Simulation summary

We ran optB88-vdW//rev-vdW-DF2 on the reaction 1/2 [RhCl(CO)2]2(g) + 1/2 H2(g) → Rh(s) + 2 CO(g) + HCl(g) (remark: this method missed its lab check, putting depositions too far uphill) and found that its reaction free energy with each gas at 1 bar (200 °C) is 0.22 eV, its reaction free energy with each gas at 1 bar (300 °C) is -0.06 eV and its reaction free energy with each gas at 1 bar (400 °C) is -0.33 eV.
When Mo(PF₃)₆(g) + 2 SiH₄(g) → MoSi₂(s) + 6 PF₃(g) + 4 H₂(g) is calculated with RPBE//rev-vdW-DF2 (remark: this method missed its lab check, putting depositions too far uphill), the reaction free energy with each gas at 1 bar (200 °C) is -4.99 eV, the reaction free energy with each gas at 1 bar (300 °C) is -6.01 eV and the reaction free energy with each gas at 1 bar (400 °C) is -7.03 eV.
When the reaction Ru(Me-amd)2(CO)2(g) + 2/5 (CH3)3CNH2(g) → Ru(s) + 16/5 CH3NHCHCH2(g) + 2 CO(g) + 3/5 N2(g) (Me-amd: N,N'-dimethylacetamidinate) is calculated with rev-vdW-DF2 (remark: this method missed its lab check, putting depositions too far uphill), the reaction free energy with each gas at 1 bar (300 °C) is -0.23 eV.